How well do first-principles methods describe ErMn4Al8 (I4/mmm)?

Lattice constant c
- experiment: 5.117 Å (CeMn4Al8 type)
- calculated, DFT-PBE: 5.021 Å

Lattice constant a
- experiment: 8.892 Å (CeMn4Al8 type)
- calculated, DFT-PBE: 8.813 Å